Calculated properties

Compound & Symmetry & System & Functional & ΔH$_{sol}$(Al on Si site) [eV] & ΔH$_{sol}$(Al on Si site) at saturation [eV] & Volume change per Al atom substituting for Si [Å^3] & Binding energy between a vacancy and substitutional aluminum on the silicon site [eV] \\
\hline
Ti3P-type Nb$_{3}$Si & P4$_{2}$/n & single aluminum impurity atom & DFT (r2SCAN) & -0.43 & 0.66 & 3.0 & 0.07 \\